Calculated properties

PBEsol predicts that orthorhombic Ga3InAs4 (#25) ((010) in-plane biaxial strain of +1%) has a minimum optical phonon frequency ω_min at the Γ point (imaginary modes negative) of 54.41 cm⁻¹.